Calculated properties

Calculations on an O atom (bonded to 2 In and 1 Zn; 3.47 Å from the defect) at an O vacancy (charge +2; the missing O was bonded to 3 In; nearest metals In at 2.3 Å, In at 2.4 Å, In at 3.0 Å, Ga at 3.5 Å and In at 3.6 Å) in low-density a-InGaZnO$_4$ (ρ = 5.53 g/cm³) with r2SCAN (remark: such values missed their lab check; a learned potential made the glass; includes a lasting rearrangement of the glass) yield an oxygen-17 quadrupolar coupling C_Q of 5.87 MHz and a η$_Q$ of 0.51.